DFT results

Within PBEsol, LiLuH4 in I41/a is found to have an atomic volume of 9.8 Å³/atom. Hf4Ru3Zn in P4/mmm (under 6 GPa) was studied in HSE06, where its density of states N(E) averaged over approximately EF ± 0.2 eV equals 0.149 states/eV per atom. Within HSE06, KLi2LaBr6 in R3 is found to have a theoretical density of 3.571 g/cm³, an average nearest-neighbor distance ⟨dNN⟩ of 2.766 Å, a unit-cell parameter a of 7.380 Å, a c of 19.86 Å and an average distance from the Br site to its 4 nearest neighbors of 2.979 Å. Within PET-OMat-S (machine-learned potential), cesium cyanide in R3m is found to have a polycrystalline shear modulus in the Voigt-Reuss-Hill approximation of 11.57 GPa, a Young's modulus E in the Hill approximation of 27.48 GPa, an elastic constant C11 of 25.88 GPa, an elastic constant C12 of 3.94 GPa, an elastic constant C13 of 9.08 GPa and an elastic constant C33 of 41.80 GPa.